* Al<sub>3</sub>Ni<sub>2</sub>Co (P4/mmm, tetragonal), -1% biaxial strain parallel to (001): CHGNet 0.3.0 (machine-learned potential) volume 11.8 Å3/atom
* WTiO4 (P21/c), -1% uniaxial strain along [100]: PBE computed band gap 0.00 eV
* Pt<sub>3</sub>HfSe<sub>8</sub>, two-dimensional structure, strained +1.6% along both in-plane axes: GFN1-xTB (tight binding) E<sub>strained</sub> − E<sub>unstrained</sub> 4.106 meV/atom, average in-plane stress (tensile positive) 0.997 N/m
* PtHfS<sub>2</sub>Se<sub>2</sub> (Pm, monoclinic), shear strain of +6.75% between the [010] and [100] directions: HSE06@PBE computed minimum direct band gap 1.274 eV
* GeSi<sub>2</sub>N<sub>4</sub> (Pm, monoclinic), +2% uniaxial deformation along [010], cell otherwise fixed: LDA σ (uniaxial, tension positive) 9.503 GPa
* In<sub>3</sub>Sc<sub>4</sub>YN<sub>8</sub> (Pm, monoclinic), -1% biaxial strain parallel to (001): PBEsol volume 11.9 Å3/atom
* MgHgSe2 (R3m), -2% biaxial strain in the (10-10) plane: HSE06@PBE computed band gap 1.08 eV
* RuAlN (P4/nmm): PBE ρ<sub>calc</sub> 5.810 g/cm3, mean NN distance 2.291 Å, a 2.713 Å, unit-cell edge length c 11.04 Å, average distance from the Ru site to its 5 nearest neighbors 2.207 Å